Simulation summary

B2 KBr | r2SCAN+rVV10 | high-frequency edge of the phonon DOS: 162 cm⁻¹ | highest Γ-point LO phonon wavenumber: 162 cm⁻¹ | ⟨ωph⟩: 92 cm⁻¹ | Debye temperature θD from the average phonon frequency: 176 K | maximum phonon gap: 0 cm⁻¹ | E_ZPE: 17.1 meV per atom [experiment: KBr (Fm-3m): zone-centre LO phonon 21 meV, or 169 cm⁻¹; KBr (phase not stated): Debye temperature 177 K (79 to 417 K, calorimetric, Debye fit to specific heat over the temperature range)]
cubic MgSc2O4 in Fd-3m, No. 227 | r²SCAN | high-frequency edge of the phonon DOS: 700 cm⁻¹ | highest Γ-point LO phonon wavenumber: 700 cm⁻¹ | ⟨ωph⟩: 379 cm⁻¹ | Debye temperature θD from the average phonon frequency: 727 K | maximum phonon gap: 20 cm⁻¹ | E_ZPE: 70.4 meV per atom
orthorhombic V2SiO4 in Pnma, No. 62 | r2SCAN+U | high-frequency edge of the phonon DOS: 1029 cm⁻¹ | highest Γ-point LO phonon wavenumber: 1029 cm⁻¹ | ⟨ωph⟩: 443 cm⁻¹ | Debye temperature θD from the average phonon frequency: 851 K | maximum phonon gap: 215 cm⁻¹ | E_ZPE: 82.5 meV per atom
orthorhombic RbAuO2 in Cmcm, No. 63 | r²SCAN | high-frequency edge of the phonon DOS: 673 cm⁻¹ | highest Γ-point LO phonon wavenumber: 673 cm⁻¹ | ⟨ωph⟩: 272 cm⁻¹ | Debye temperature θD from the average phonon frequency: 522 K | maximum phonon gap: 191 cm⁻¹ | E_ZPE: 50.7 meV per atom
monoclinic FrK4H5 in C2/m, No. 12 | r2SCAN+rVV10 | high-frequency edge of the phonon DOS: 829 cm⁻¹ | highest Γ-point LO phonon wavenumber: 821 cm⁻¹ | ⟨ωph⟩: 336 cm⁻¹ | Debye temperature θD from the average phonon frequency: 645 K | maximum phonon gap: 188 cm⁻¹ | E_ZPE: 62.5 meV per atom
hexagonal SrGaSbO in P63mc, No. 186 | r²SCAN | high-frequency edge of the phonon DOS: 619 cm⁻¹ | ⟨ωph⟩: 195 cm⁻¹ | Debye temperature θD from the average phonon frequency: 373 K | maximum phonon gap: 193 cm⁻¹ | E_ZPE: 36.2 meV per atom | gravimetric heat capacity at constant volume (298 K): 0.307 J/(g K)
tetragonal BaCo2V2O8 in I41/acd, No. 142 | r2SCAN+U | high-frequency edge of the phonon DOS: 914 cm⁻¹ | ⟨ωph⟩: 366 cm⁻¹ | Debye temperature θD from the average phonon frequency: 702 K | maximum phonon gap: 274 cm⁻¹ | E_ZPE: 68.0 meV per atom | gravimetric heat capacity at constant volume (298 K): 0.507 J/(g K)
6H-Ba3LuRu2O9 | r²SCAN | high-frequency edge of the phonon DOS: 785 cm⁻¹ | ⟨ωph⟩: 295 cm⁻¹ | Debye temperature θD from the average phonon frequency: 566 K | maximum phonon gap: 57 cm⁻¹ | E_ZPE: 54.9 meV per atom | gravimetric heat capacity at constant volume (298 K): 0.328 J/(g K)
orthorhombic SiP2 in Pnma, No. 62 | r2SCAN+rVV10 | high-frequency edge of the phonon DOS: 544 cm⁻¹ | ⟨ωph⟩: 316 cm⁻¹ | Debye temperature θD from the average phonon frequency: 606 K | maximum phonon gap: 46 cm⁻¹ | E_ZPE: 58.7 meV per atom | gravimetric heat capacity at constant volume (298 K): 0.671 J/(g K)
rhombohedral Sc6WO12 in R-3, No. 148 | r²SCAN | high-frequency edge of the phonon DOS: 843 cm⁻¹ | ⟨ωph⟩: 377 cm⁻¹ | Debye temperature θD from the average phonon frequency: 723 K | maximum phonon gap: 67 cm⁻¹ | E_ZPE: 70.1 meV per atom | gravimetric heat capacity at constant volume (298 K): 0.551 J/(g K)
tetragonal Pt5TlSi in P4/mmm, No. 123 | r²SCAN | high-frequency edge of the phonon DOS: 368 cm⁻¹ | ⟨ωph⟩: 135 cm⁻¹ | Debye temperature θD from the average phonon frequency: 259 K | maximum phonon gap: 142 cm⁻¹ | E_ZPE: 25.1 meV per atom | gravimetric heat capacity at constant volume (298 K): 0.138 J/(g K)
MgCd2S3 in Cmc21 | r²SCAN | high-frequency edge of the phonon DOS: 378 cm⁻¹ | highest Γ-point LO phonon wavenumber: 378 cm⁻¹ | ⟨ωph⟩: 198 cm⁻¹ | Debye temperature θD from the average phonon frequency: 380 K | maximum phonon gap: 35 cm⁻¹ | E_ZPE: 36.8 meV per atom
triclinic ZnIn2Te3S in P1, No. 1 | r2SCAN+rVV10 | high-frequency edge of the phonon DOS: 307 cm⁻¹ | highest Γ-point LO phonon wavenumber: 307 cm⁻¹ | ⟨ωph⟩: 132 cm⁻¹ | Debye temperature θD from the average phonon frequency: 253 K | maximum phonon gap: 52 cm⁻¹ | E_ZPE: 24.5 meV per atom
rhombohedral MgIn4SnS8 in R3m, No. 160 | r²SCAN | high-frequency edge of the phonon DOS: 348 cm⁻¹ | ⟨ωph⟩: 180 cm⁻¹ | Debye temperature θD from the average phonon frequency: 345 K | maximum phonon gap: 19 cm⁻¹ | E_ZPE: 33.4 meV per atom | gravimetric heat capacity at constant volume (298 K): 0.377 J/(g K)
orthorhombic WMn2B4 in Immm, No. 71 | r²SCAN | high-frequency edge of the phonon DOS: 827 cm⁻¹ | ⟨ωph⟩: 441 cm⁻¹ | Debye temperature θD from the average phonon frequency: 847 K | maximum phonon gap: 107 cm⁻¹ | E_ZPE: 82.1 meV per atom | gravimetric heat capacity at constant volume (298 K): 0.354 J/(g K)
V3Sb2S6 in P63/mcm | r²SCAN | high-frequency edge of the phonon DOS: 456 cm⁻¹ | ⟨ωph⟩: 247 cm⁻¹ | Debye temperature θD from the average phonon frequency: 474 K | maximum phonon gap: 10 cm⁻¹ | E_ZPE: 45.9 meV per atom | gravimetric heat capacity at constant volume (298 K): 0.406 J/(g K)